MgHf2Rh3 (space group P4/mmm) by r²SCAN → formation energy -0.90 eV per atom
V12ZnSn3 (space group Pmmm), tin-119 Mössbauer spectra by r²SCAN → site-averaged isomer shift δIS (CaSnO3 or SnO2 reference) 1.46 mm/s
YZnSbO (space group P4/nmm) by r²SCAN → formation energy -1.86 eV per atom
Pt3In2Sn2 (space group C2/m) by r²SCAN → modulus of rigidity 35.9 GPa, Young's modulus 97.7 GPa, Poisson's ratio (μ) 0.36, crystallographic density Dx 12 g/cm3, bulk modulus under hydrostatic loading 113 GPa, AU 0.91
MnAm(SeO3)2Cl (space group P-1) by r2SCAN+U → total magnetic moment per atom 1.00 μB/atom
Rb2ZnSi2O6 (space group C222_1) by r²SCAN → 44 component of the elastic stiffness tensor in Voigt notation 36.3 GPa, 55 component of the elastic stiffness tensor in Voigt notation 41.7 GPa, 66 component of the elastic stiffness tensor in Voigt notation 31.7 GPa
Nb5V (space group Cmmm) by r²SCAN → total magnetic moment per atom 0.00 μB/atom
CsCu4S3 (space group P4/mmm) by r²SCAN → Drude plasma frequency 2.01 eV, root-mean-square Fermi velocity 2.41 ×10⁵ m/s, electrical resistivity times electron MFP 30.9 ×10⁻¹⁶ Ω m², lowest Drude plasma frequency 0.58 eV, largest intraband plasma frequency 2.42 eV, product of resistivity and electron mean free path along the most favourable axis 21.5 ×10⁻¹⁶ Ω m²
K3Cu2F7 (space group I4/mmm) by r2SCAN+U → computed lowest direct bandgap 1.87 eV
TlFeC3O4N (space group P2_13) by r²SCAN → bulk modulus B0 12 GPa
Zr4Ti2Ga3N3 (space group C2/c) by r²SCAN → Zr 4d orbital occupancy per atom 2.8, zirconium 4d band centre (filled states only, Fermi level at zero) -2.94 eV, Ti 3d orbital occupancy per atom 2.7, titanium 3d band centre (filled states only, Fermi level at zero) -2.49 eV, Ga 4s orbital occupancy per atom 1.2, gallium 4s band centre (filled states only, Fermi level at zero) -6.45 eV
PbInSe2 (space group Cm) by r2SCAN+rVV10 → Se 4p orbital occupancy per atom 4.5, centre of gravity of the occupied Se 4p states with respect to the top of the valence band -2.97 eV
AuSn (space group Fm-3m) by r²SCAN → absorptive part of the interband relative permittivity at 3 eV 4.8, absorptive part of the interband relative permittivity at 5 eV 2.9
Ni12Pt3Cu (space group P4/mmm) by r²SCAN → Ni 3d projected DOS at the Fermi level (states/eV per Ni atom) 1.21, Pt 5d projected DOS at the Fermi level (states/eV per Pt atom) 0.51, Cu 3d projected DOS at the Fermi level (states/eV per Cu atom) 0.26
Cu2CdMnS4 (space group I-42m) by r²SCAN → absorptive part of the interband relative permittivity at 0.5 eV 50, absorptive part of the interband relative permittivity at 0.75 eV 19, absorptive part of the interband relative permittivity at 1 eV 6.2, absorptive part of the interband relative permittivity at 1.25 eV 2.8, absorptive part of the interband relative permittivity at 1.5 eV 1.4, absorptive part of the interband relative permittivity at 2 eV 0.78
NaLuFeO3 (space group Cmcm) by r2SCAN+U shifted to the HSE06 gap → index of refraction along a at a wavelength of 589 nm 1.98, nb(589 nm) 1.91, refractive index at 589 nm for light polarized along c 1.99
Sr2InF7 (space group P2_1/c) by r²SCAN → Pugh's ratio B/G 2.05, speed of longitudinal sound waves 4.93 km s⁻¹, transverse elastic wave velocity vt 2.68 km s⁻¹, average elastic wave velocity vm 2.99 km s⁻¹, Debye characteristic temperature 370 K, minimum lattice thermal conductivity 0.99 W/(m K)
CsDyCdTe3 (space group Cmcm) by HSE (remark: 4f levels left out) → computed lowest direct bandgap 2.26 eV, computed Eg^SOC 1.94 eV, computed lowest direct bandgap including spin-orbit interaction 2.01 eV
C6H2CdN2O4 (space group P2_1/c) by r2SCAN+rVV10 → energy above the convex hull 225 meV atom⁻¹, energy of cohesion 5.41 eV per atom, crystallographic density Dx 2.88 g/cm3
Sr2Cu(OH)6 (space group P2_1/c) by r²SCAN → 46 component of the elastic stiffness tensor in Voigt notation 1.9 GPa
RbZn2(BO3)Cl2 (space group R32) by r²SCAN → modulus of the zinc nuclear quadrupole coupling e²Qq/h 2.36 MHz, highest Zn NQR frequency 0.708 MHz, Vzz at the B nucleus 2.55 ×10²¹ V/m², electric field gradient asymmetry η at the boron nucleus 0.00, modulus of the boron nuclear quadrupole coupling e²Qq/h 2.51 MHz, highest B NQR frequency 1.25 MHz
Cs2RbK3H6 (space group C2/m) by r2SCAN+rVV10 → formation energy -0.28 eV per atom
YZn11 (space group I4_1/amd) by r²SCAN → bulk modulus B0 97 GPa
AsP2O7 (space group P1) by r2SCAN shifted to the HSE06 gap → refractive index in the long-wavelength limit 1.72, electronic dielectric constant 2.95, optical constant n at 589 nm 1.74, birefringence in the long-wavelength limit 0.033, birefringence at 589 nm 0.036, Abbe's number 39